Relaxed structures from a DFT study of these cases:
- tricarbonyl(trimethylenemethane)ruthenium adsorbed on a full inhibitor layer of diethyl sulfide (bound by Et2S → C2H5S* + C2H5*; 2.5 per nm²) on bare Ru(0001)
- the reaction Ru(tmm)(CO)3 → Ru(tmm)(CO)2* + CO* (Ru(tmm)(CO)3 = tricarbonyl(trimethylenemethane)ruthenium) at a full inhibitor layer of diethyl sulfide (bound by Et2S → C2H5S* + C2H5*; 2.5 per nm²) on bare Ru(0001)
- the reaction Ru(tmm)(CO)3 → C7H5O3Ru* + H* (by C-H scission; Ru(tmm)(CO)3 = tricarbonyl(trimethylenemethane)ruthenium) at a full inhibitor layer of diethyl sulfide (bound by Et2S → C2H5S* + C2H5*; 2.5 per nm²) on bare Ru(0001)
- the reaction [C2H5S]* + Ru(tmm)(CO)3 → [C2H5S]Ru(tmm)(CO)2* + CO (Ru(tmm)(CO)3 = tricarbonyl(trimethylenemethane)ruthenium) at a full inhibitor layer of diethyl sulfide (bound by Et2S → C2H5S* + C2H5*; 2.5 per nm²) on bare Ru(0001)
- tricarbonyl(trimethylenemethane)ruthenium adsorbed on a full inhibitor layer of diethyl sulfide (bound by Et2S → C2H5S* + C2H5*; 2.5 per nm²), less one molecule per cell, on bare Ru(0001)
- the reaction Ru(tmm)(CO)3 → Ru(tmm)(CO)2* + CO* (Ru(tmm)(CO)3 = tricarbonyl(trimethylenemethane)ruthenium) at a full inhibitor layer of diethyl sulfide (bound by Et2S → C2H5S* + C2H5*; 2.5 per nm²), less one molecule per cell, on bare Ru(0001)

They can include metastable forms and reference structures, such as a clean host or a free molecule. Learned potentials proposed many of the starting structures, and made any amorphous part.

A slab (C23H46O3Ru101S4), relaxed in r2SCAN+rVV10 with the first 50 atoms held:
177
Lattice="13.485 0 0 -6.7425 11.6784 0 0 0 27.5" pbc="T T F"
Ru 0 1.557 6
Ru 2.697 1.557 6
Ru 5.394 1.557 6
Ru 8.091 1.557 6
Ru 10.788 1.557 6
Ru -1.349 3.893 6
Ru 1.348 3.893 6
Ru 4.045 3.893 6
Ru 6.742 3.893 6
Ru 9.439 3.893 6
Ru -2.697 6.229 6
Ru 0 6.229 6
Ru 2.697 6.229 6
Ru 5.394 6.229 6
Ru 8.091 6.229 6
Ru -4.046 8.564 6
Ru -1.349 8.564 6
Ru 1.348 8.564 6
Ru 4.045 8.564 6
Ru 6.742 8.564 6
Ru -5.394 10.9 6
Ru -2.697 10.9 6
Ru 0 10.9 6
Ru 2.697 10.9 6
Ru 5.394 10.9 6
Ru 1.348 0.779 8.126
Ru 4.045 0.779 8.126
Ru 6.742 0.779 8.126
Ru 9.439 0.779 8.126
Ru 12.136 0.779 8.126
Ru 0 3.114 8.126
Ru 2.697 3.114 8.126
Ru 5.394 3.114 8.126
Ru 8.091 3.114 8.126
Ru 10.788 3.114 8.126
Ru -1.349 5.45 8.126
Ru 1.348 5.45 8.126
Ru 4.045 5.45 8.126
Ru 6.742 5.45 8.126
Ru 9.439 5.45 8.126
Ru -2.697 7.786 8.126
Ru 0 7.786 8.126
Ru 2.697 7.786 8.126
Ru 5.394 7.786 8.126
Ru 8.091 7.786 8.126
Ru -4.046 10.121 8.126
Ru -1.349 10.121 8.126
Ru 1.348 10.121 8.126
Ru 4.045 10.121 8.126
Ru 6.742 10.121 8.126
Ru 5.385 1.576 10.235
Ru 10.781 1.561 10.218
Ru 1.336 3.895 10.249
Ru 6.728 3.876 10.242
Ru -2.69 6.233 10.249
Ru 0.003 6.224 10.226
Ru 8.105 6.225 10.244
Ru -4.045 8.56 10.237
Ru -1.357 8.561 10.227
Ru 4.047 8.567 10.232
Ru -2.693 10.89 10.232
Ru -0.011 10.888 10.242
Ru 5.374 10.917 10.246
Ru -0.007 1.554 10.261
Ru 2.682 1.554 10.253
Ru 8.095 1.554 10.276
Ru -1.355 3.901 10.26
Ru 4.05 3.879 10.254
Ru 9.452 3.901 10.257
Ru 2.689 6.218 10.258
Ru 5.395 6.22 10.254
Ru 6.738 8.548 10.259
Ru 1.33 8.574 10.254
Ru -5.386 10.911 10.253
Ru 2.715 10.921 10.271
Ru 4.032 0.743 12.281
Ru 6.701 0.778 12.264
Ru 2.695 3.122 12.273
Ru 8.134 3.118 12.298
Ru 10.793 3.086 12.301
Ru -1.388 5.429 12.341
Ru 1.361 5.443 12.333
Ru 4.036 5.415 12.291
Ru 6.783 5.446 12.278
Ru 9.407 5.395 12.335
Ru 5.421 7.722 12.319
Ru -2.713 7.802 12.33
Ru -0.021 7.805 12.309
Ru 2.671 7.765 12.285
Ru 8.077 7.783 12.326
Ru -4.046 10.12 12.293
Ru 6.795 10.099 12.29
Ru -1.332 10.183 12.323
Ru 1.34 10.154 12.312
Ru 1.328 0.796 12.356
Ru 9.381 0.757 12.387
Ru 12.09 0.828 12.366
Ru -0.011 3.047 12.363
Ru 5.386 3.148 12.353
Ru 4.028 10.069 12.439
C 5.435 10.963 13.605
S 0.043 6.284 14.027
S 4.007 8.312 14.021
C -1.393 11.493 14.046
C 8.282 4.806 14.056
H 7.184 5.106 14.14
S -4.181 8.693 14.092
H 4.383 0.416 14.194
H 6.132 0.619 14.176
H 8.242 3.683 14.238
H 1.369 10.669 14.239
H 2.912 2.753 14.263
C 2.087 11.562 14.274
S 0.64 1.935 14.404
C 5.354 3.367 14.494
H 3.818 4.956 14.525
O 6.125 10.547 14.534
H 3.009 11.096 14.616
H 4.811 2.484 14.827
H 6.367 3.25 14.886
H -1.794 3.878 15.023
H 5.425 5.481 15.035
H 7.495 1.432 15.132
C 2.154 2.743 15.078
C 4.736 4.636 15.067
H 1.907 3.776 15.313
H 9.966 5.349 15.348
C 8.882 5.426 15.321
H 8.625 6.483 15.335
H -2.004 9.821 15.293
C -1.279 10.632 15.309
C 8.347 0.806 15.392
H -0.291 10.173 15.366
H 0.837 7.936 15.53
H -5.635 9.878 15.548
H 9.167 1.477 15.652
C 0.308 7.001 15.725
C -4.63 9.501 15.722
H -1.708 7.733 15.752
C 3.99 8.011 15.845
H -3.953 10.353 15.787
H 10.276 3.053 15.863
C 11.319 3.336 15.889
H 3.528 7.026 15.935
H 6.067 7.429 15.871
H 2.865 0.943 16.043
H 4.417 4.522 16.115
H 8.477 4.958 16.228
H -1.433 11.226 16.218
H 8.096 0.239 16.297
C 2.773 2.012 16.251
H 0.239 4.37 16.293
H 0.968 6.319 16.264
H 3.325 8.766 16.265
C -1.021 7.202 16.413
C 5.38 8.059 16.441
H 5.769 9.074 16.439
C 11.553 0.243 16.451
Ru -0.774 1.707 16.535
H 3.766 2.408 16.465
H -1.474 6.247 16.68
O 4.069 11.064 16.678
H 8.211 7.813 16.921
C -4.53 8.608 16.937
H -3.544 8.154 17.036
H 2.163 2.138 17.141
C -0.141 3.796 17.127
C -1.54 3.526 17.155
H -0.889 7.791 17.325
H 5.347 7.695 17.472
C 0.383 0.63 17.552
H -4.715 9.218 17.824
H 0.406 3.866 18.06
H 10.523 2.243 18.19
C 11.554 2.575 18.162
O -5.748 11.631 18.259
H -1.417 2.587 19.115

A slab (C22H46O2Ru101S4), relaxed in r2SCAN+rVV10 with the first 50 atoms held:
175
Lattice="13.485 0 0 -6.7425 11.6784 0 0 0 27.5" pbc="T T F"
Ru 0 1.557 6
Ru 2.697 1.557 6
Ru 5.394 1.557 6
Ru 8.091 1.557 6
Ru 10.788 1.557 6
Ru -1.349 3.893 6
Ru 1.348 3.893 6
Ru 4.045 3.893 6
Ru 6.742 3.893 6
Ru 9.439 3.893 6
Ru -2.697 6.229 6
Ru 0 6.229 6
Ru 2.697 6.229 6
Ru 5.394 6.229 6
Ru 8.091 6.229 6
Ru -4.046 8.564 6
Ru -1.349 8.564 6
Ru 1.348 8.564 6
Ru 4.045 8.564 6
Ru 6.742 8.564 6
Ru -5.394 10.9 6
Ru -2.697 10.9 6
Ru 0 10.9 6
Ru 2.697 10.9 6
Ru 5.394 10.9 6
Ru 1.348 0.779 8.126
Ru 4.045 0.779 8.126
Ru 6.742 0.779 8.126
Ru 9.439 0.779 8.126
Ru 12.136 0.779 8.126
Ru 0 3.114 8.126
Ru 2.697 3.114 8.126
Ru 5.394 3.114 8.126
Ru 8.091 3.114 8.126
Ru 10.788 3.114 8.126
Ru -1.349 5.45 8.126
Ru 1.348 5.45 8.126
Ru 4.045 5.45 8.126
Ru 6.742 5.45 8.126
Ru 9.439 5.45 8.126
Ru -2.697 7.786 8.126
Ru 0 7.786 8.126
Ru 2.697 7.786 8.126
Ru 5.394 7.786 8.126
Ru 8.091 7.786 8.126
Ru -4.046 10.121 8.126
Ru -1.349 10.121 8.126
Ru 1.348 10.121 8.126
Ru 4.045 10.121 8.126
Ru 6.742 10.121 8.126
Ru 2.678 1.554 10.25
Ru 5.387 1.578 10.234
Ru 10.787 1.561 10.241
Ru 6.729 3.875 10.243
Ru -2.695 6.235 10.243
Ru 0.002 6.225 10.228
Ru 8.102 6.223 10.24
Ru -4.05 8.562 10.245
Ru -1.359 8.565 10.225
Ru 4.046 8.559 10.233
Ru 6.742 8.552 10.243
Ru -5.39 10.904 10.245
Ru -2.696 10.894 10.229
Ru -0.013 10.887 10.242
Ru -0.002 1.554 10.262
Ru 8.102 1.553 10.281
Ru -1.351 3.902 10.266
Ru 1.337 3.898 10.253
Ru 4.052 3.882 10.252
Ru 9.455 3.898 10.264
Ru 2.69 6.221 10.266
Ru 5.394 6.225 10.26
Ru 1.333 8.567 10.256
Ru 2.705 10.916 10.263
Ru 5.387 10.913 10.265
Ru 4.032 0.748 12.277
Ru 6.7 0.779 12.267
Ru 12.09 0.762 12.313
Ru 0.004 3.054 12.349
Ru 2.703 3.124 12.272
Ru 8.126 3.121 12.302
Ru 10.791 3.09 12.307
Ru -1.39 5.438 12.338
Ru 1.368 5.448 12.346
Ru 4.037 5.42 12.294
Ru 6.782 5.449 12.279
Ru 9.404 5.413 12.334
Ru -2.713 7.798 12.306
Ru -0.02 7.814 12.311
Ru 2.698 7.782 12.302
Ru 5.418 7.756 12.322
Ru 8.079 7.803 12.323
Ru -4.06 10.115 12.299
Ru 1.333 10.15 12.306
Ru 4.073 10.116 12.322
Ru 6.739 10.142 12.265
Ru -1.348 10.18 12.326
Ru 9.409 0.72 12.396
Ru 1.292 0.771 12.366
Ru 5.385 3.141 12.361
S 0.007 6.292 14.021
S 4.059 8.408 14.046
C -1.44 11.496 14.037
C 8.279 4.825 14.053
H 7.181 5.14 14.134
H 4.372 0.492 14.151
H 6.139 0.571 14.175
H 8.218 3.695 14.217
S -4.399 8.808 14.173
H 1.373 10.519 14.181
C 2.108 11.414 14.245
H 2.88 2.811 14.313
S 0.647 1.917 14.361
C 5.365 3.295 14.507
H -1.972 3.621 14.596
H 3.798 4.824 14.613
H 3.015 10.912 14.573
H 4.813 2.418 14.844
H 6.382 3.163 14.886
H 5.417 5.426 14.943
C 2.107 2.758 15.108
C 4.765 4.565 15.087
H 7.63 1.35 15.153
H 10.111 2.62 15.266
H 1.802 3.778 15.344
C 8.872 5.396 15.345
H 7.056 9.512 15.262
C -1.456 10.681 15.333
C 8.346 0.572 15.422
C 11.103 3.021 15.415
H 9.94 5.203 15.413
H 8.728 6.476 15.356
H -2.34 10.043 15.364
H -0.58 10.032 15.39
C -5.378 9.633 15.534
H -5.129 10.693 15.469
H 3.422 6.788 15.647
H -1.874 7.786 15.619
H 0.693 7.912 15.611
C 0.125 6.99 15.746
C 3.899 7.76 15.78
H 9.203 1.065 15.88
H 5.989 7.214 15.864
H -0.181 4.343 16.023
H 2.837 0.975 16.101
C 5.009 11.631 16.091
H 4.561 4.499 16.167
H 8.386 4.966 16.23
H -1.462 11.333 16.216
H 1.149 11.625 16.199
Ru -0.877 1.604 16.273
C 2.713 2.044 16.295
H 0.716 6.287 16.336
C -1.255 7.22 16.317
H 3.204 8.438 16.278
O 4.435 10.644 16.267
H 3.694 2.464 16.52
H -1.754 6.274 16.526
C 5.226 7.667 16.501
C 11.549 3.323 16.739
C -0.583 3.762 16.843
H 5.575 8.65 16.808
H 8.195 7.976 16.928
C -5.042 9.037 16.884
H -3.979 9.146 17.107
H 2.091 2.167 17.178
H -1.183 7.785 17.251
H 5.118 7.047 17.395
C 0.231 0.802 17.56
H 10.174 1.914 17.669
C 11.156 2.367 17.735
H 7.883 9.551 17.669
H -0.151 3.924 17.824
O 0.766 0.313 18.458
H 11.558 2.468 18.737

A slab (C19H36O3Ru101S3), relaxed in r2SCAN+rVV10 with the first 50 atoms held:
162
Lattice="13.485 0 0 -6.7425 11.6784 0 0 0 25" pbc="T T F"
Ru 0 1.557 6
Ru 2.697 1.557 6
Ru 5.394 1.557 6
Ru 8.091 1.557 6
Ru 10.788 1.557 6
Ru -1.349 3.893 6
Ru 1.348 3.893 6
Ru 4.045 3.893 6
Ru 6.742 3.893 6
Ru 9.439 3.893 6
Ru -2.697 6.229 6
Ru 0 6.229 6
Ru 2.697 6.229 6
Ru 5.394 6.229 6
Ru 8.091 6.229 6
Ru -4.046 8.564 6
Ru -1.349 8.564 6
Ru 1.348 8.564 6
Ru 4.045 8.564 6
Ru 6.742 8.564 6
Ru -5.394 10.9 6
Ru -2.697 10.9 6
Ru 0 10.9 6
Ru 2.697 10.9 6
Ru 5.394 10.9 6
Ru 1.348 0.779 8.126
Ru 4.045 0.779 8.126
Ru 6.742 0.779 8.126
Ru 9.439 0.779 8.126
Ru 12.136 0.779 8.126
Ru 0 3.114 8.126
Ru 2.697 3.114 8.126
Ru 5.394 3.114 8.126
Ru 8.091 3.114 8.126
Ru 10.788 3.114 8.126
Ru -1.349 5.45 8.126
Ru 1.348 5.45 8.126
Ru 4.045 5.45 8.126
Ru 6.742 5.45 8.126
Ru 9.439 5.45 8.126
Ru -2.697 7.786 8.126
Ru 0 7.786 8.126
Ru 2.697 7.786 8.126
Ru 5.394 7.786 8.126
Ru 8.091 7.786 8.126
Ru -4.046 10.121 8.126
Ru -1.349 10.121 8.126
Ru 1.348 10.121 8.126
Ru 4.045 10.121 8.126
Ru 6.742 10.121 8.126
Ru -0.003 1.559 10.238
Ru 10.77 1.555 10.241
Ru 4.042 3.884 10.24
Ru -2.682 6.224 10.249
Ru -0.004 6.231 10.179
Ru 8.097 6.224 10.25
Ru -4.044 8.562 10.24
Ru 4.045 8.558 10.241
Ru -5.386 10.908 10.24
Ru -0.001 10.902 10.247
Ru 5.378 10.903 10.246
Ru 2.713 1.559 10.263
Ru 5.387 1.553 10.258
Ru 8.092 1.553 10.256
Ru -1.349 3.91 10.262
Ru 1.34 3.906 10.263
Ru 6.751 3.9 10.274
Ru 9.431 3.895 10.251
Ru 2.683 6.233 10.257
Ru 5.415 6.225 10.251
Ru -1.331 8.548 10.271
Ru 1.326 8.547 10.274
Ru 6.749 8.545 10.254
Ru -2.698 10.91 10.252
Ru 2.691 10.907 10.258
Ru 1.357 0.763 12.303
Ru 6.737 0.77 12.287
Ru 9.424 0.784 12.35
Ru 12.112 0.762 12.302
Ru -0.021 3.111 12.313
Ru 2.702 3.124 12.314
Ru 5.416 3.121 12.303
Ru 8.109 3.104 12.305
Ru 10.749 3.12 12.27
Ru 4.075 5.436 12.27
Ru 9.414 5.41 12.298
Ru -2.704 7.785 12.307
Ru 2.707 7.788 12.32
Ru 5.412 7.79 12.324
Ru 8.061 7.76 12.336
Ru -4.053 10.138 12.309
Ru -1.327 10.142 12.285
Ru 1.318 10.143 12.286
Ru 4.048 10.14 12.315
Ru 6.741 10.121 12.255
Ru 4.05 0.765 12.356
Ru -1.397 5.432 12.413
Ru 6.69 5.407 12.357
Ru 1.369 5.46 12.367
Ru 0.009 7.801 12.508
S -0.026 1.47 14.01
S -4.023 8.597 14.009
S 4.089 8.575 14.031
C 1.531 4.627 14.101
C 5.506 4.732 14.07
H 4.459 5.148 14.227
H 5.341 3.619 14.255
C -1.957 5.434 14.28
C 0.33 8.223 14.333
C 4.067 0.728 14.502
C 9.272 0.792 14.49
H 8.072 2.625 14.616
O 2.255 3.785 14.603
Ru 0.043 5.957 14.693
H -1.368 10.668 14.743
H 8.525 0.051 14.798
H 3.15 0.212 14.808
H 10.243 0.43 14.842
H 6.226 0.538 14.781
H 3.989 1.758 14.863
H 9.793 2.86 14.957
O -2.926 5.238 14.953
C 5.289 0.037 15.074
C 8.965 2.157 15.082
H 6.44 6.315 15.224
O 0.578 9.013 15.181
H 7.321 4.796 15.282
C 6.321 5.232 15.275
H -5.82 10.714 15.325
H 5.905 10.717 15.368
C 0.053 0.952 15.778
C -3.745 8.738 15.831
C 4.344 8.414 15.858
C 6.798 11.12 15.852
H -2.687 8.509 15.959
H 5.424 8.497 15.997
H 4.04 7.391 16.089
H -3.911 9.789 16.076
H 5.288 0.009 16.175
H 0.969 1.398 16.173
H 8.733 2.109 16.157
H 5.824 4.975 16.218
H 12.672 1.4 16.268
H 0.616 3.74 16.336
C -0.165 4.489 16.34
H 8.993 6.767 16.285
H 2.281 5.578 16.402
C 1.454 6.279 16.393
H 7.786 8.052 16.434
H 2.508 9.411 16.417
H 3.921 10.458 16.416
H -1.184 4.138 16.461
C -0.889 6.762 16.581
H 1.687 7.324 16.551
C 8.836 7.799 16.598
C 3.572 9.45 16.644
H -1.912 6.436 16.717
H -0.668 7.809 16.747
C 0.156 5.814 16.764
H 6.821 10.783 16.893
H -4.441 7.876 17.669
H 3.709 9.273 17.714

A slab (C19H36O3Ru101S3), relaxed in r2SCAN+rVV10 with the first 50 atoms held:
162
Lattice="13.485 0 0 -6.7425 11.6784 0 0 0 25" pbc="T T F"
Ru 0 1.557 6
Ru 2.697 1.557 6
Ru 5.394 1.557 6
Ru 8.091 1.557 6
Ru 10.788 1.557 6
Ru -1.349 3.893 6
Ru 1.348 3.893 6
Ru 4.045 3.893 6
Ru 6.742 3.893 6
Ru 9.439 3.893 6
Ru -2.697 6.229 6
Ru 0 6.229 6
Ru 2.697 6.229 6
Ru 5.394 6.229 6
Ru 8.091 6.229 6
Ru -4.046 8.564 6
Ru -1.349 8.564 6
Ru 1.348 8.564 6
Ru 4.045 8.564 6
Ru 6.742 8.564 6
Ru -5.394 10.9 6
Ru -2.697 10.9 6
Ru 0 10.9 6
Ru 2.697 10.9 6
Ru 5.394 10.9 6
Ru 1.348 0.779 8.126
Ru 4.045 0.779 8.126
Ru 6.742 0.779 8.126
Ru 9.439 0.779 8.126
Ru 12.136 0.779 8.126
Ru 0 3.114 8.126
Ru 2.697 3.114 8.126
Ru 5.394 3.114 8.126
Ru 8.091 3.114 8.126
Ru 10.788 3.114 8.126
Ru -1.349 5.45 8.126
Ru 1.348 5.45 8.126
Ru 4.045 5.45 8.126
Ru 6.742 5.45 8.126
Ru 9.439 5.45 8.126
Ru -2.697 7.786 8.126
Ru 0 7.786 8.126
Ru 2.697 7.786 8.126
Ru 5.394 7.786 8.126
Ru 8.091 7.786 8.126
Ru -4.046 10.121 8.126
Ru -1.349 10.121 8.126
Ru 1.348 10.121 8.126
Ru 4.045 10.121 8.126
Ru 6.742 10.121 8.126
Ru -0.001 1.572 10.24
Ru 10.771 1.559 10.238
Ru 4.047 3.888 10.241
Ru -2.694 6.232 10.242
Ru 0.006 6.217 10.192
Ru -4.045 8.561 10.237
Ru 4.045 8.557 10.239
Ru -5.389 10.908 10.232
Ru -2.695 10.91 10.243
Ru 0.001 10.906 10.248
Ru 5.374 10.903 10.246
Ru 2.704 1.554 10.255
Ru 5.388 1.553 10.254
Ru 8.09 1.554 10.26
Ru -1.337 3.89 10.268
Ru 1.332 3.915 10.257
Ru 6.756 3.9 10.276
Ru 9.432 3.899 10.252
Ru 2.668 6.226 10.265
Ru 5.413 6.23 10.251
Ru 8.092 6.223 10.258
Ru 6.744 8.546 10.254
Ru -1.333 8.551 10.265
Ru 1.335 8.556 10.261
Ru 2.689 10.906 10.257
Ru 1.365 0.736 12.303
Ru 4.053 0.769 12.349
Ru 6.733 0.773 12.294
Ru 9.425 0.787 12.344
Ru 12.095 0.756 12.296
Ru 2.753 3.094 12.308
Ru 5.422 3.123 12.297
Ru 8.111 3.102 12.307
Ru 10.769 3.12 12.27
Ru 4.071 5.438 12.276
Ru 9.422 5.421 12.327
Ru -2.708 7.804 12.306
Ru 2.68 7.773 12.327
Ru 5.403 7.791 12.328
Ru 8.052 7.765 12.33
Ru -4.056 10.149 12.297
Ru -1.331 10.143 12.277
Ru 1.316 10.141 12.285
Ru 4.039 10.138 12.316
Ru 6.737 10.119 12.253
Ru -1.4 5.438 12.356
Ru 6.673 5.417 12.354
Ru 1.331 5.504 12.411
Ru 0.005 7.819 12.445
Ru -0.012 3.107 12.482
C 1.429 4.01 13.681
S -0.046 1.352 14.003
S -4.05 8.638 14.002
S 4.052 8.569 14.022
C 5.48 4.742 14.072
H 4.417 5.128 14.227
C -2.216 5.717 14.162
H 5.345 3.63 14.266
C 0.079 8.202 14.408
C 4.075 0.814 14.494
C 9.305 0.895 14.482
H 8.223 2.815 14.516
O 2.137 3.581 14.595
O 10.172 5.492 14.634
Ru -0.331 6.218 14.627
H 6.247 0.802 14.721
H 3.208 0.226 14.817
H 8.512 0.225 14.832
H 10.255 0.492 14.846
H 3.896 1.843 14.814
H 9.971 2.948 14.81
H -1.237 10.882 14.862
C 9.099 2.308 14.989
C 5.354 0.264 15.091
O 0.304 9.117 15.137
H 6.37 6.367 15.203
H 7.302 4.879 15.268
C 6.287 5.281 15.264
H -5.838 10.763 15.52
H 5.888 10.761 15.62
C 0.037 1.034 15.811
C -3.761 8.807 15.818
C 4.204 8.425 15.86
H 0.316 3.792 15.959
H 2.015 5.541 16.023
H -2.723 8.507 15.951
H -3.851 9.874 16.033
C 6.793 11.214 16.031
H 8.881 2.354 16.067
C -0.44 4.545 16.126
H 3.898 7.401 16.083
H 5.272 8.525 16.065
H 5.383 0.357 16.187
H 0.95 1.525 16.153
H 5.806 5.017 16.214
C 1.234 6.268 16.218
H -0.834 1.522 16.253
H -1.458 4.206 16.287
H 8.848 6.906 16.332
H 2.322 9.406 16.278
H 7.724 8.269 16.426
H 3.721 10.47 16.364
H 1.534 7.275 16.477
C 8.755 7.957 16.609
C 3.368 9.461 16.579
C -0.044 5.807 16.653
C -1.069 6.794 16.655
H -2.091 6.477 16.834
H -0.813 7.814 16.915
H 6.853 10.984 17.098
H -4.527 8.057 17.679
H 3.43 9.297 17.658

A slab (C19H36O3Ru101S3), relaxed in r2SCAN+rVV10 with the first 50 atoms held:
162
Lattice="13.485 0 0 -6.7425 11.6784 0 0 0 25" pbc="T T F"
Ru 0 1.557 6
Ru 2.697 1.557 6
Ru 5.394 1.557 6
Ru 8.091 1.557 6
Ru 10.788 1.557 6
Ru -1.349 3.893 6
Ru 1.348 3.893 6
Ru 4.045 3.893 6
Ru 6.742 3.893 6
Ru 9.439 3.893 6
Ru -2.697 6.229 6
Ru 0 6.229 6
Ru 2.697 6.229 6
Ru 5.394 6.229 6
Ru 8.091 6.229 6
Ru -4.046 8.564 6
Ru -1.349 8.564 6
Ru 1.348 8.564 6
Ru 4.045 8.564 6
Ru 6.742 8.564 6
Ru -5.394 10.9 6
Ru -2.697 10.9 6
Ru 0 10.9 6
Ru 2.697 10.9 6
Ru 5.394 10.9 6
Ru 1.348 0.779 8.126
Ru 4.045 0.779 8.126
Ru 6.742 0.779 8.126
Ru 9.439 0.779 8.126
Ru 12.136 0.779 8.126
Ru 0 3.114 8.126
Ru 2.697 3.114 8.126
Ru 5.394 3.114 8.126
Ru 8.091 3.114 8.126
Ru 10.788 3.114 8.126
Ru -1.349 5.45 8.126
Ru 1.348 5.45 8.126
Ru 4.045 5.45 8.126
Ru 6.742 5.45 8.126
Ru 9.439 5.45 8.126
Ru -2.697 7.786 8.126
Ru 0 7.786 8.126
Ru 2.697 7.786 8.126
Ru 5.394 7.786 8.126
Ru 8.091 7.786 8.126
Ru -4.046 10.121 8.126
Ru -1.349 10.121 8.126
Ru 1.348 10.121 8.126
Ru 4.045 10.121 8.126
Ru 6.742 10.121 8.126
Ru -0.007 1.577 10.247
Ru 10.776 1.565 10.24
Ru 4.046 3.881 10.236
Ru -2.697 6.235 10.231
Ru 0.006 6.224 10.2
Ru 2.687 6.236 10.248
Ru 5.416 6.228 10.248
Ru -4.046 8.563 10.236
Ru 4.046 8.559 10.24
Ru -5.389 10.906 10.233
Ru -0.003 10.897 10.247
Ru 5.376 10.907 10.249
Ru 2.707 1.56 10.254
Ru 5.387 1.552 10.252
Ru 8.093 1.553 10.254
Ru -1.337 3.893 10.269
Ru 1.325 3.897 10.259
Ru 6.751 3.899 10.274
Ru 9.428 3.895 10.252
Ru 8.09 6.22 10.255
Ru -1.333 8.547 10.262
Ru 6.746 8.545 10.255
Ru 1.331 8.552 10.268
Ru -2.7 10.91 10.251
Ru 2.692 10.906 10.255
Ru 1.371 0.745 12.293
Ru 6.734 0.768 12.28
Ru 9.412 0.774 12.343
Ru 12.091 0.758 12.309
Ru 2.718 3.118 12.31
Ru 5.414 3.118 12.298
Ru 8.101 3.095 12.306
Ru 10.752 3.112 12.277
Ru -1.428 5.445 12.331
Ru 4.069 5.434 12.267
Ru 9.412 5.413 12.304
Ru 1.363 5.49 12.325
Ru -2.703 7.779 12.297
Ru 2.7 7.771 12.326
Ru 5.405 7.787 12.324
Ru 8.061 7.758 12.335
Ru -4.059 10.135 12.309
Ru -1.337 10.141 12.285
Ru 4.049 10.135 12.318
Ru 6.738 10.12 12.255
Ru 1.319 10.151 12.29
Ru 4.051 0.76 12.351
Ru 6.679 5.406 12.358
Ru 0.014 7.778 12.538
Ru -0.018 3.148 12.567
C 1.334 4.118 13.867
S -0.016 1.301 14.005
S -4.016 8.578 14.007
S 4.083 8.558 14.034
C 5.477 4.717 14.065
H 5.312 3.604 14.248
H 4.424 5.125 14.223
C -2.018 5.245 14.233
C 0.311 8.565 14.182
O 2.294 3.521 14.424
C 4.032 0.699 14.499
C 9.184 0.751 14.478
H 7.95 2.57 14.544
Ru -0.059 5.508 14.583
H -1.499 10.582 14.748
H 3.082 0.229 14.781
O 10.401 5.112 14.778
H 1.712 11.663 14.768
H 6.166 0.405 14.856
H 10.157 0.417 14.854
H 3.995 1.731 14.856
H 9.645 2.816 15.008
C 8.819 2.104 15.064
C -1.544 11.623 15.102
H 6.421 6.297 15.215
O 0.522 9.096 15.208
H 7.293 4.772 15.271
C 6.296 5.215 15.266
H -5.85 10.585 15.379
H 5.878 10.651 15.476
C 0.1 0.868 15.789
C -3.721 8.658 15.833
C 4.346 8.348 15.857
H -2.665 8.415 15.947
C 6.799 11.038 15.916
H 5.424 8.458 15.996
H 1.043 1.296 16.136
H 8.505 2.04 16.116
H 2.317 5.311 16.08
C 1.491 6.011 16.106
H 1.725 7.068 16.111
H 4.073 7.311 16.059
H -3.875 9.701 16.113
H 5.8 4.961 16.211
H 9.001 6.68 16.224
H -1.596 11.569 16.2
H -0.737 1.36 16.286
H 0.667 3.49 16.373
C -0.117 4.235 16.378
C -0.825 6.518 16.43
H 7.808 7.97 16.427
H 3.83 10.364 16.44
H -0.602 7.577 16.462
H 2.478 9.239 16.486
H -1.118 3.899 16.627
C 0.237 5.593 16.641
C 8.856 7.702 16.574
H -1.836 6.213 16.674
C 3.546 9.337 16.674
H 6.843 10.741 16.968
H -4.412 7.74 17.645
H 3.73 9.164 17.738
